{"formula": "polar orthorhombic HfO2", "sg": "Pca21", "case": "carbon-zirconium pair (C(O)–Zr(Hf)), charge -1, spin 1/2, on the O site with 4 Hf at a mean 2.18 Å, about C1 symmetry, nucleus: O with 3 Hf at 2.14 to 2.22 Å and 1 Zr at 2.27 Å, 2.53 Å from the atom with the most spin", "xc": "PBEsol on HSE06 geometries", "remark": "this charge is never the stable one; the electron may be partly the host's own", "isotropic ¹⁷O hyperfine coupling a [MHz]": -19.7, "axial ¹⁷O hyperfine coupling b (A∥ = a + 2b) [MHz]": -9.76, "quadrupole coupling eQVzz/h of ¹⁷O [MHz]": 1.09, "net spin on the atom (in its Voronoi cell) [electrons]": 0.066}
{"formula": "alpha-Al2O3", "case": "rhodium substitutional on aluminum, charge -1, spin 1/2, about C1 symmetry, nucleus: O with 3 Al at 1.82 to 1.98 Å and 1 Rh at 2.07 Å, 2.07 Å from the atom with the most spin", "xc": "DD-PBE0 on HSE06 geometries", "isotropic ¹⁷O hyperfine coupling a [MHz]": -13.3, "axial ¹⁷O hyperfine coupling b (A∥ = a + 2b) [MHz]": -2.56, "quadrupole coupling eQVzz/h of ¹⁷O [MHz]": 2.60, "net spin on the atom (in its Voronoi cell) [electrons]": 0.010}
{"formula": "monoclinic ZrO2", "case": "technetium substitutional on zirconium, charge 0, spin 3/2, about C1 symmetry, nucleus: O with 1 Tc at 2.12 Å and 3 Zr at 2.16 to 2.29 Å, 2.12 Å from the atom with the most spin", "xc": "HSE06", "isotropic ¹⁷O hyperfine coupling a [MHz]": -3.31, "axial ¹⁷O hyperfine coupling b (A∥ = a + 2b) [MHz]": 1.88, "quadrupole coupling eQVzz/h of ¹⁷O [MHz]": -1.93, "field-gradient asymmetry η": 0.23, "net spin on the atom (in its Voronoi cell) [electrons]": 0.060, "net s spin on the atom (in its PAW sphere) [electrons]": 0.001}